Calculated properties

the aqueous cleavage of the Si-Cl bond of Si(SiH3)3-Cl (a cluster model of silicon after a halogen's etch) by F⁻, 1 further explicit water, etchant at 1 mol/L, associative path by LC-ωPBE-D3(BJ)/SMD//B3LYP-D4 (remark: this method missed its lab check; the change with temperature is unreliable; rough, as its top isn't a saddle; with so few waters the barrier may be far off) => log10 of the Eyring rate per bond in s⁻¹ (80 °C, 1 mol/L of etchant) 7.6
gaseous FeCpMe(CO)2⁻, doublet, anion of: dicarbonyl(cyclopentadienyl)(methyl)iron by ωB97X-D3(BJ) => zero-point energy 3.659 eV